Computed values

r²SCAN gives a substitutional vanadium impurity at the W site in Mo5W2Ta [No. 139] (1 of 8 replaced) a ΔE_sub of -0.29 eV.

HSE06 gives a substitutional Cu impurity at the Pd site in Pd2PtMg [No. 123] (1 of 16 replaced) a ΔE_sub of 0.11 eV.

vdW-DF2 gives a substitutional Ru impurity at the Fe site (site 1 of 3) in GaFe [No. 166] (1 of 13 replaced) (remark: doubtful: it includes the strain energy of another functional's geometry) a ΔE_sub of 0.44 eV.

BEEF-vdW predicts that a substitutional Cd impurity at the Al site in Sn3AlIr4La2 [No. 115] (1 of 4 replaced) (remark: doubtful: it includes the strain energy of another functional's geometry) has a ΔE_sub of 1.12 eV.

r²SCAN predicts that a substitutional Tl impurity at the In site in MnInScSe3 [No. 63] (1 of 6 replaced) (remark: not the ground state) has a ΔE_sub of -0.43 eV.

PBEsol predicts that a substitutional N impurity at the O site (next to 1 Ga and 1 Nb) in NbGaBa2O6 [No. 123] (1 of 24 replaced) has a ΔE_sub of 5.16 eV.

r²SCAN gives As substituting for Ge (next to 4 Ir and 2 Pt) in Ir3PtGe4 [Pm] (1 in 16) a ΔE_sub of 0.08 eV.

r²SCAN gives N substituting for O in Na2TlPO4 [I-42m] (1 in 16) a ΔE_sub of 4.96 eV.

WC predicts that a substitutional Sc impurity at the Ti site in Al2RuTi [No. 216] (1 of 16 replaced) (remark: doubtful: it includes the strain energy of another functional's geometry) has a ΔE_sub of 0.39 eV.

r²SCAN+D3(BJ)-ATM gives P substituting for Si in Ca3SiO [Pm-3m] (1 in 7) a ΔE_sub of -0.85 eV.

PET-OMat-S+D3(BJ) (machine-learned potential) predicts that a substitutional Bi impurity at the Se site in 1T-SnSe2 (1 of 18 replaced) (remark: doubtful: it relaxed to a cell whose proportions differ from the given one's by over 8%) has a ΔE_sub of 1.21 eV.

r²SCAN predicts that a substitutional Br impurity at the O site (6-fold site) in Cu2SrO3 [No. 59] (1 of 24 replaced) has a ΔE_sub of 3.56 eV.

HSE06 gives a substitutional Ni impurity at the Pd site in Pd2Ca5Ge [No. 69] (1 of 8 replaced) a ΔE_sub of 1.60 eV.

HSE06+D3(BJ) predicts that a substitutional Hg impurity at the In site (site 5 of 5) in Ga3In5TeSe7 [No. 156] (1 of 15 replaced) (remark: doubtful: it includes the strain energy of another functional's geometry) has a ΔE_sub of 1.43 eV.

BLYP gives a substitutional Ba impurity at the Y site in thortveitite-type Y2Si2O7 (1 of 6 replaced) (remark: doubtful: it includes the strain energy of another functional's geometry) a ΔE_sub of 4.19 eV.

r²SCAN predicts that a substitutional Se impurity at the Te site in InTe-II (1 of 16 replaced) (remark: doubtful) has a ΔE_sub of -0.19 eV.